First-principles data

Calculations on the reaction [C6H6N]* + Ru(PhEt)(Et-chd) → [C6H6N]Ru(PhEt)* + Et-chd (Ru(PhEt)(Et-chd) = (1-ethyl-1,4-cyclohexadiene)(ethylbenzene)ruthenium) at a full inhibitor layer of aniline (bound by aniline → C6H6N* + ½ H2; 1.9 per nm²), less one molecule per cell, on bare (0001) face of ruthenium (1.57 nm² cell, gas at 10 Pa) with transition-state theory on optB88-vdW//r²SCAN+rVV10 (remark: not checked against measurements; a spectator ligand has slipped on or left its metal; from a constrained structure, not a true saddle; with estimated vibrations) yield a log10 of the net rate per site in s⁻¹, ignoring competing reactions (150 °C) of -23.8, a log10 of the net rate per site in s⁻¹, ignoring competing reactions (250 °C) of -16.8 and a log10 of the net rate per site in s⁻¹, ignoring competing reactions (350 °C) of -12.0. With r²SCAN on HSE06 geometries, we obtain for an aluminum–carbon defect pair (Al_Si–C_N) in beta-trisilicon tetranitride (P6₃/m) (charge +1, spin 1/2, on the N site with 3 Si at a mean 1.73 Å, about C1 symmetry, nucleus: N with 3 Si at 1.73 to 1.74 Å, 2.79 Å from the atom with the most spin) a quadrupole coupling eQVzz/h of ¹⁴N of -1.96 MHz and a net spin on the atom (in its Voronoi cell) of 0.069 electrons. Calculations on a Ga atom (bonded to 4 O; 3.80 Å from the defect) at interstitial H (charge -1; as a hydroxyl; nearest metals Zn at 2.5 Å, In at 2.5 Å, In at 2.6 Å, Zn at 2.6 Å and In at 3.6 Å) in amorphous InGaZnO4 of low density (5.24 g/cm³) with DFT-r2SCAN (remark: such values missed their lab check; a learned potential made the glass; metals trap two of the electrons, and in HSE06 such forms are almost never as stable as charge +1; includes a lasting rearrangement of the glass) yield a quadrupole coupling C_Q of ⁷¹Ga of 14.7 MHz and a field-gradient asymmetry η of 0.81. With ωB97M-V/SMD//B3LYP-D4 with 12 explicit outer waters, we obtain for the aqueous [Cu(C₂H₃N)(H₂O)₄]²⁺ ion (square pyramidal, doublet, ligand bound by 1 N; ligand, in any protonation state: acetonitrile) a total intrinsic atomic orbital charge on the outer waters of 0.52 e. With ωB97M-V/C-PCM//B3LYP-D4, we obtain for aqueous-phase Si–O bond scission by H2O, assisted by H₃PO₄, in the Si(OH)₃–OB(OH)₂ cluster model of borosilicate glass (3 further explicit waters, etchant at 1 mol/L, associative path) (remark: this method missed its lab check) a Gibbs energy of the product complex relative to the separated reactants (25 °C) of 34.5 kJ/mol. With r²SCAN+rVV10, we obtain for a shorted capacitor of polar (Pca21) ZrO2 (001) between W-ended WN(0001) electrodes (8 cation planes thick, NiAs-type WN strained to fit the film, abrupt single-domain model, polarization counted from cubic fluorite) (remark: not checked against measurements; the electrode is strained by up to 6.8%) an out-of-plane polarization in the film's middle as a share of the bulk's of 101 %. With ωB97M-V//ωB97X-D3(BJ), we obtain for gaseous PO2Br (name: bromodioxophosphorus) a Br 4p share of the orbital emptied by vertical ionization of 60 %, a O 2p share of the orbital emptied by vertical ionization of 40 % and a root-mean-square radius of the orbital emptied by vertical ionization of 1.9 Å. Calculations on the reaction WF6 → WF5* + F* on bare Co(0001) (0.84 nm² cell, gas at 10 Pa) with transition-state theory on optB88-vdW//r²SCAN+rVV10 (remark: r2SCAN+rVV10 missed its lab check on sticking probabilities; a higher saddle may lie on the way; the product can fall back, so it assumes a further step that takes 1 s) yield a log10 of the net rate per site in s⁻¹, ignoring competing reactions (150 °C) of -6.2, a log10 of the net rate per site in s⁻¹, ignoring competing reactions (250 °C) of -7.5, a log10 of the net rate per site in s⁻¹, ignoring competing reactions (350 °C) of -8.3 and a log10 of the net rate per site in s⁻¹, ignoring competing reactions (450 °C) of -8.9. Calculations on V,N-codoped polar orthorhombic Hf₀.₅Zr₀.₅O₂ (Pca2₁) with V on 6.25% of cation sites and N on 3.12% of anion sites (stress-free, one quasi-random Hf15Zr15V2O62N2 cell) with DFT (LDA) yield a mean static permittivity (at fixed strain) of 27.5, a static permittivity along the long axis a (at fixed strain) of 22.8, a static permittivity along b (at fixed strain) of 28.8 and a static permittivity along the polar axis c (at fixed strain) of 30.9. With scalar-relativistic ωB97M-V, we obtain for the Cd–Xe pair (neutral atoms, isolated) (lowest electronic state found, relative to the separate atoms) (remark: not checked against measurements) an interaction energy (2.4 Å apart) of 2.365 eV, an interaction energy (2.6 Å apart) of 1.354 eV, an interaction energy (2.8 Å apart) of 0.773 eV, an interaction energy (3 Å apart) of 0.430 eV, an interaction energy (3.25 Å apart) of 0.192 eV and an interaction energy (3.5 Å apart) of 0.071 eV. Calculations on hydrogen interstitial defect in a-In-Ga-O, In/Ga = 1/1 (180-atom sample no. 3) with DFT-r2SCAN (remark: a learned potential made the glass; not checked against measurements; the RPA puts such levels lower in energy) yield a transition level below conduction band (+1/-1, between each charge's most stable site, counting only the hydride at -1) of -1.22 eV and a transition level below conduction band (+1/-1, between each charge's most stable site) of -0.82 eV. Calculations on the recoil ejection of Cl from the surface of Cl-substituted Si(100)-(2×1):OH,H (0.8 Cl/nm² replacing OH, originally one OH and one H per dimer with every OH on the same side of the row) (kick along the outward normal to the Cl atom, which has 1 Cl-Si bond to the surface and lies 0.14 Å below the highest atom, 1.18 nm² cell at 0 K, one trajectory after a recoil of 4.953 eV) with r²SCAN molecular dynamics yield a force pulling the Cl back (at 10.3 fs) of 2.41 eV/Å, a force pulling the Cl back (at 22.3 fs) of 2.17 eV/Å, a force pulling the Cl back (at 35.8 fs) of 1.73 eV/Å, a force pulling the Cl back (at 53.8 fs) of 1.24 eV/Å and a force pulling the Cl back (at 74.8 fs) of 0.47 eV/Å. Calculations on the unimolecular gas-phase decomposition of ScCl₃(C₂H₄) to ScCl₃ + C₂H₄ with B2GP-PLYP-D3(BJ)//ωB97X-D3(BJ) (remark: not checked against measurements) yield a bond dissociation energy at 0 K of 0.88 eV. With r²SCAN+rVV10, we obtain for wurtzite AlN with Y on 8.33% of the cation sites (stress-free, one quasi-random Al44Y4N48 cell, uniform polarization reversal through the layered hexagonal structure) (remark: not checked against measurements) a switching barrier of 217.4 meV per formula unit and an energy of the reversed state relative to the start, with the dopants left in place of 0.6 meV per formula unit. With DFT-PBEsol, we obtain for Al2O3 (R-3c) (corundum-type structure, in shear on (0001) along [2-1-10], other stresses relaxed) (remark: not checked against measurements) an engineering shear strain at the peak stress of 18.6 %. Calculations on a regular Si-Si bond with added H and Cl (charge 0; 1.0 Å into the Si from the interface; nearest its centre are Si at 1.2 Å, O at 1.4 Å and O at 1.5 Å) in a stack of SiO2 on Si(001) (model 2) with PBEsol on HSE06 geometries (remark: atoms' shifts narrowly missed their lab check; one small model of the interface) yield an initial-state O 1s binding-energy shift caused by the defect (one atom 5.4 Å from the defect's centre) of -0.05 eV, an initial-state Si 2p binding-energy shift caused by the defect (one atom 5.5 Å from the defect's centre) of -0.36 eV and an initial-state Si 2p binding-energy shift caused by the defect (one atom 5.9 Å from the defect's centre) of -0.01 eV. With DD-r²SCAN + one-dimensional multiphonon theory with HSE06 coupling, we obtain for a lithium dopant on a hafnium site (Li_Hf) in baddeleyite-type hafnium(IV) oxide (net spin 1 μB at charge -2 and 0 μB at charge -3) (remark: one charge is never the lowest (negative U); the host also self-traps holes; from an extrapolated curve; near or past the s-wave limit, so it only shows fast capture; such values missed their lab check badly, and real capture can be far faster) a direct multiphonon capture cross-section at 300 K (hole capture at charge -3) of 9.6e-13 cm². Calculations on a calcium dopant on a carbon site (Ca_C) in β-carborundum (charge +3, 1 unpaired electron, Ca relaxed off the site, no free-carrier scattering) with r²SCAN + T-matrix and Boltzmann transport (remark: this method missed its lab check on dopants that give free carriers; the defect's scattering is probably a little low; leaves out scattering by the defect's spin or reorientation; may not be converged in the phonon mesh) yield a threshold defect concentration (lowering the lattice thermal conductivity at 300 K by 10%) of 2.4e+18 cm⁻³ and a threshold defect concentration (lowering the lattice thermal conductivity at 300 K by 50%) of 4.1e+19 cm⁻³. With transition-state theory on rev-vdW-DF2//r²SCAN+rVV10, we obtain for the reaction [CHO2]* + Ru(tmm)(CO)3 → [CHO2]Ru(tmm)(CO)2* + CO (Ru(tmm)(CO)3 = tricarbonyl(trimethylenemethane)ruthenium) at a full inhibitor layer of HCOOH (bound by HCOOH + OH* → CHO2* + H2O; 1.4 per nm²) on methylated amorphous SiO₂ with 2.8 × 10¹⁴ Si-CH₃/cm² and 1.4 × 10¹⁴ OH/cm² (SiOCH model) (1.45 nm² cell, gas at 10 Pa) (remark: not checked against measurements; an unconfirmed saddle; one patch of a glass that a learned potential made; the slab may have a lower form; with estimated vibrations) a log10 of the net rate per site in s⁻¹, ignoring competing reactions (150 °C) of -19.0, a log10 of the net rate per site in s⁻¹, ignoring competing reactions (250 °C) of -15.5 and a log10 of the net rate per site in s⁻¹, ignoring competing reactions (350 °C) of -13.0. With DD-PBE0, we obtain for missing oxygen atom in amorphous In-Zn oxide with an In-to-Zn atomic ratio of 1:5 (150-atom sample no. 2) (remark: a learned potential made the glass; not checked against measurements; a lower path may be missing) a long-range migration barrier from the deepest site (charge +2) of 1.80 eV. With RPBE ΔSCF on r²SCAN+rVV10 geometries, we obtain for a surface Ru atom (bonded to H, 6 Al and 4 Ru; level with the adsorbate-free surface's top heavy atom; one of 2 alike) beside reacted SiH2Cl2 (split into ClSi (on Ru), 2 × H (on Ru) and Cl (on Al and Ru)) on clean (110) surface of RuAl (coverage 1.00 per nm²) (remark: its lab check passed, but had no case like this; other products may be lower) a core-level Ru 3d5/2 binding-energy shift (relative to the substrate's own line) of -0.05 eV. With r²SCAN+rVV10, we obtain for Sc-substituted polar orthorhombic Hf₀.₅Zr₀.₅O₂ with Sc on 6.25% of cation sites and 1.56% of the O sites vacant to compensate it ((001) film at 0% biaxial strain, one quasi-random Hf15Zr15Sc2O63 cell, uniform polarization reversal through the tetragonal structure) a volume per cation site (at the transition state) of 33.51 Å³ and a theoretical band gap (at the transition state) of 4.35 eV. With transition-state theory on ωB97M-V//r²SCAN+rVV10, we obtain for the reaction C2H3O2* + H* → AcOH at a full inhibitor layer of acetic acid (bound by AcOH + OH* → C2H3O2* + H2O; 3.4 per nm²) on amorphous WO₃ slab with a surface OH density of 4.1 per nm², modeling the native oxide on tungsten (1.46 nm² cell) (remark: r2SCAN+rVV10 missed its lab check on layers' densities and losses; a higher saddle may lie on the way; one patch of a glass that a learned potential made) a Arrhenius activation energy of the forward reaction (250 °C) of 0.79 eV, a log10 of the rate constant of the forward reaction in s⁻¹ (250 °C) of 4.9 and a log10 of the reverse rate constant in s⁻¹ (250 °C) of 11.6. Calculations on CH₃N(CH₂)NH₂(a) → CH₃N(CH)NH₂(a) + H(a) on the W(110) facet with optB88-vdW//rev-vdW-DF2 (remark: the same calculation in rev-vdW-DF2 missed its lab check) yield an activation barrier from the adsorbed reactant of 0.52 eV.